Simulation summary

Compound & Space group & Case & Theory & Result \\
\hline
In2Al3P4Sb & R3m & -1% biaxial strain in the (11-20) plane & r2SCAN & lowest zone-centre optic mode frequency (negative when imaginary) 43.17 1/cm \\
SrBi$_2$ZrO$_6$ & R3, no. 146 & at 8 GPa & r2SCAN+D3(BJ)-ATM & lowest zone-centre optic mode frequency (negative when imaginary) 98.36 1/cm; average electronic part of the relative permittivity 5.427; n$_{avg}$ (long-wavelength limit, mean over directions) 2.330; signed birefringence (n$_ε$ − n$_ω$) -0.099 \\
ScHf2N3 & P-3m1 & - & PBEsol & lowest zone-centre optic mode frequency (negative when imaginary) 109.7 1/cm; phonon-limited in-plane resistivity ρ$_{ab}$ at 300 K 11.50 micro-ohm cm; e-ph resistivity at 300 K (I ∥ c) 13.24 micro-ohm cm; EPC constant λ 0.521; conduction-electron mean free path at 300 K 8.098 nm \\
Zn2CdSe2Te & Cmc21 & - & r2SCAN & lowest zone-centre optic mode frequency (negative when imaginary) 40.79 1/cm; average electronic part of the relative permittivity 6.842; n$_{avg}$ (long-wavelength limit, mean over directions) 2.616 \\
open-framework silicon (Si24) & Cmcm, no. 63 & -1.6% uniaxial strain along [010] & BEEF-vdW & lowest zone-centre optic mode frequency (negative when imaginary) 54.32 1/cm \\
Cd3ZnTe4 & Amm2 & - & bond-order (force field) & lowest zone-centre optic mode frequency (negative when imaginary) 49.28 1/cm \\
Al4 As4 Ga1 In1 P2 & Cm, No. 8 & on the lattice of InGaAl4P2Sb4 & PBEsol & lowest zone-centre optic mode frequency (negative when imaginary) 71.46 1/cm \\
Li2BaCaAs2 & P-3m1 & on the lattice of Li2BaCaP2 & r2SCAN & lowest zone-centre optic mode frequency (negative when imaginary) 83.17 1/cm \\